tetragonal ordered Cd0.2Hg0.8S0.2Se0.8 (I-4m2, tetragonal); DFT-r2SCAN (remark: without LO-TO splitting); maximum zone-center phonon frequency (no LO-TO splitting): 231 cm⁻¹
rhombohedral BAl3Sb4 (R3m, rhombohedral), at 1.5 GPa; MACE-MPA-0 (machine-learned potential) (remark: without LO-TO splitting); maximum zone-center phonon frequency (no LO-TO splitting): 464 cm⁻¹
cubic Ca3ZnO (Pm-3m, cubic); DFT-r2SCAN (remark: without LO-TO splitting); maximum zone-center phonon frequency (no LO-TO splitting): 287 cm⁻¹
tetragonal TaRu3Ge2 (P4/mmm, tetragonal), +1.6% uniaxial deformation along [001]; HSEsol (remark: without LO-TO splitting); maximum zone-center phonon frequency (no LO-TO splitting): 261 cm⁻¹